Calculations on Tl$_2$CaHfS$_4$ (thallium calcium hafnium sulfide) (C2/c) with r2SCAN+rVV10 yield an electron density-of-states effective mass of 1.08 m₀, a lightest principal electron mass of 0.82 m₀, a m*$_e$ along the heaviest axis of 1.15 m₀, an energy of the next band above the CBM at the same k-point, relative to the CBM of 0.19 eV, a hole density-of-states effective mass of 0.39 m₀ and a smallest principal effective mass of holes of 0.18 m₀.